{"compound": "TaN (tantalum nitride)", "space_group": "P-6m2", "system": "WC-type structure, in tension along [2-1-13], other stresses relaxed", "method": "DFT (r2SCAN)", "minimum phonon frequency over q-points commensurate with a small supercell at a tensile strain of 10% (excluding acoustic modes at Γ, imaginary given as negative) [THz]": 3.47, "minimum phonon frequency over q-points commensurate with a small supercell at a tensile strain of 12.5% (excluding acoustic modes at Γ, imaginary given as negative) [THz]": 2.70}
{"compound": "Be", "space_group": "P63/mmc", "system": "in tension along [2-1-10], other stresses relaxed", "method": "DFT (r2SCAN)", "minimum phonon frequency over q-points commensurate with a small supercell at a tensile strain of 12.5% (excluding acoustic modes at Γ, imaginary given as negative) [THz]": 5.75}
{"compound": "SiC (silicon carbide)", "space_group": "F-43m", "system": "in biaxial tension in (110), equal strains in the plane, free along its normal", "method": "DFT (r2SCAN)", "lowest normal-mode frequency of a small supercell at biaxial strain ε = 14% (centre-of-mass translations omitted, negative for an unstable mode) [THz]": 6.89}